Y3LuSi6N8O6 in No. 8 / DFT (PBEsol) / formation energy -2.21 eV/atom
Co3Ru2Si10 in No. 139 / r2SCAN meta-GGA / formation energy -0.36 eV/atom
ordered SrZr0.5Hf0.5O3 in No. 38 / vdW-DF (remark: doubtful: it includes the strain energy of another functional's geometry) / formation energy -3.56 eV/atom
ordered Cd0.625Zn0.375S0.125Se0.875 in No. 160 / PET-OMat-S (machine-learned potential) / formation energy -0.64 eV/atom
HfNiSi2 in Pmma / PET-OMat-S (machine-learned potential) / formation energy -0.49 eV/atom
Tb5Fe19B6 in No. 191 / DFT (PBE) / formation energy -0.25 eV/atom
Cd2TiSiO6 in No. 123 / DFT (PBE) / formation energy -1.91 eV/atom
HgBi2TiO6 in No. 99 / DFT-LDA (remark: doubtful: it includes the strain energy of another functional's geometry) / formation energy -1.87 eV/atom
Cs3NbO8 in No. 121 / DFT (PBEsol) / formation energy -1.48 eV/atom
Ga4AlAs2Sb3 in R3m / DFT (PBE) / formation energy -0.21 eV/atom
Li3Al2GaO6 in No. 12 / DFT (PBEsol) / formation energy -2.57 eV/atom
InBAs2 in R3m / PET-MAD-S 1.6 (machine-learned potential) / formation energy 0.14 eV/atom
TiTaRuPt in No. 47 / PET-OMat-S (machine-learned potential) / formation energy -0.58 eV/atom
Ni3Cu3Al2 in No. 166 / DFT (PBE) / formation energy -0.29 eV/atom
Cu3In5Al in No. 156 / DFT (PBE) (remark: doubtful: it includes the strain energy of another functional's geometry) / formation energy 0.07 eV/atom
NbTaSe2Te2 in P-6m2 / DFT (PBE) (remark: doubtful: it includes the strain energy of another functional's geometry) / formation energy -0.65 eV/atom